First-principles data

crystal  space group  system  functional  remark  result
α-cristobalite SiO<sub>2</sub>(101) slab with single (Q3) silanols at a coverage of 4.9 nm⁻²  -  C atom (in C7H17HfN2O2; bonded to 2 H, N and C; one of 2 alike) of the adsorbed product of the step O-Hf(NEtMe)3* + HCOOH → O-Hf(NEtMe)2(O2CH)* + HNEtMe (earlier: Hf(NEtMe)4 binds at O-H and loses NEtMe as HNEtMe), coverage 0.61 per nm²  PBEsol ΔSCF on r2SCAN+rVV10 geometries  not checked against measurements; the product may have lower forms  ΔBE(C 1s) vs. gas-phase TEMAHf (reference C bonded to 2 H, N and C) 0.03 eV
clean In<sub>2</sub>O<sub>3</sub>(111), bixbyite (D5_3) structure  -  ligand transfer O* + POCl3 → O-POCl2* + Cl*, which hands Cl to a top In atom (originally bonded to 5 O), 1.78 nm² cell  transition-state theory on RPBE//r2SCAN+rVV10  not checked against measurements; the ligand ends on another atom; this method's largest rise lies between other states  log10 of the rate in s⁻¹ at which a free site reacts over the barrier with the gas at 1 Torr, 350 °C -4.4
the reaction Ir(hfac)(CO)2* → Ir(CF3C(O)CC(CF3)O)(CO)2* + H* on Ir(100)  -  hfac: hexafluoroacetylacetonate  harmonic transition-state theory on RPBE//rev-vdW-DF2  it probably has a faster way to split  decadic logarithm of the forward rate coefficient in s⁻¹ at 200 °C 5.4; decadic logarithm of the forward rate coefficient in s⁻¹ at 300 °C 6.7; decadic logarithm of the forward rate coefficient in s⁻¹ at 400 °C 7.6; log10(k<sub>rev</sub>/s⁻¹) at 300 °C, per site at unit coverages 3.3; log10 of the reactive sticking probability at 300 °C -3.6
clean m-HfO<sub>2</sub>(-111)  -  Si atom (in C2H6ClSi; bonded to 2 C and Cl, and to O of the surface) of reacted SiMe2Cl2 (split into C2H6ClSi (on Hf and O) and Cl (on Hf)), coverage 0.76 per nm²  PBEsol ΔSCF on r2SCAN+rVV10 geometries  not checked against measurements; other products may be lower  core-level Si 2p3/2 binding-energy shift (relative to Si bonded to 2 C and 2 Cl in gaseous SiMe2Cl2) -0.87 eV
Ge(111), with one H on each top Ge atom  -  etch step (*Ge)SiH2Cl + H2O(g) → *GeH + SiH2Cl(OH)(g) (H2O breaking the last Si-Ge back bond), 1.25 nm² cell  transition-state theory on r2SCAN+rVV10  this method missed its lab check on barriers  log base 10 of the number of barrier crossings per second per open site from the gas at 25 °C and 1 Torr -14.9; log base 10 of the number of barrier crossings per second per open site from the gas at 250 °C and 1 Torr -7.9; log base 10 of the number of barrier crossings per second per open site from the gas at 600 °C and 1 Torr -4.1; log10 of the rate constant in s⁻¹ for reaction from the adsorbed state at 25 °C -8.5; log10 of the rate constant in s⁻¹ for reaction from the adsorbed state at 250 °C -0.6
SiO<sub>2</sub> (nitrided) on SiC (4H polytype, polar planes)  -  O atom (bonded to 2 Si at 1.61 to 1.63 Å with an angle of 171°; 2.7 Å from the defect's centre; 1.4 Å into the amorphous SiO2 from the interface at the C face (000-1) of 4H-SiC) at a C dangling bond (backed by three Si) with added F (charge 0; 0.2 Å into the 4H-SiC from the interface at the C face (000-1) of 4H-SiC) in a stack  HSE06 ΔSCF  atoms' shifts narrowly missed their lab check; one small model of the interface  O 1s chemical shift from the average binding energy in the bulk-like region of the amorphous SiO<sub>2</sub> in the absence of the defect -0.57 eV
pyridine adsorbed on bare Cu(110)  -  coverage 0.93 per nm², intact  vdW-DF2  -  minimum N-Cu distance between adsorbate N and surface Cu 2.08 angstrom
HfB<sub>2</sub>  P6/mmm  Na solute, rich limits set by the pure elements or spontaneous vacancies, ignoring other compounds  RPBE on r2SCAN geometries  not checked against measurements; may not be converged with the cell's size; this route is in doubt  equilibrium interstitial diffusion activation energy Q in the Hf-rich limit, measured from its lowest-energy site 9.41 eV; equilibrium interstitial diffusion activation energy Q in the B-rich limit, measured from its lowest-energy site 12.34 eV